Simulation summary

When Al2Ga3P5(100) surface (C2, No. 5) (8.6 Å thick film) is calculated with PET-OMat-S (machine-learned potential), the surface energy is 1.19 J/m².

When V2TiBaO8(10-10) surface (P-3m1, No. 164) (4.8 Å thick film) is calculated with LDA+U (remark: doubtful: it includes the strain energy of another functional's geometry), the surface energy is 1.89 J/m².

We ran optB88-vdW on the (010) surface of Ti2VN3 (P21/m) (7.4 Å film) (remark: doubtful: it includes the strain energy of another functional's geometry) and found that its surface energy is 2.93 J/m².

We ran GGA-PBEsol on Pt2YLa(010) surface (Amm2, No. 38) (5.7 Å thick film) and found that its surface energy is 1.37 J/m².

We ran PET-MAD-S 1.6 (machine-learned potential) on AlInS2(010) surface (Ima2, No. 46) (4.5 Å thick film) and found that its surface energy is 0.51 J/m².

We ran r2SCAN+D3(BJ) on Cd3Mg2S3Te2(11-20) surface (R3m, No. 160) (4.3 Å thick film) and found that its surface energy is 0.41 J/m².

When fcc Co(111) surface (4.0 Å thick film) is calculated with MEAM (force field), the surface energy is 1.90 J/m². Experimentally, Co (Fm-3m) has a mean surface energy of 2.282 J/m² (high temperature, near melting point).

We ran PET-OMAD-S (machine-learned potential) on Hg3CdMgTe5(010) surface (Imm2, No. 44) (9.2 Å thick film) and found that its surface energy is 0.20 J/m².